We ran r2SCAN+rVV10 on a surface Ta atom (bonded to 10 Ta, and to O and C of the adsorbate; level with the adsorbate-free surface's top heavy atom) beside reacted acetic acid (split into C2H3O (on Ta) and OH (on Ta)) on clean Ta(110) surface (coverage 0.81 per nm²) (remark: other products may be lower) and found that its shortest bond length Ta-Ta is 2.78 Å, its longest bond length Ta-Ta is 3.38 Å, its bond length Ta-O (to the adsorbate) is 2.18 Å and its bond length Ta-C (to the adsorbate) is 2.26 Å.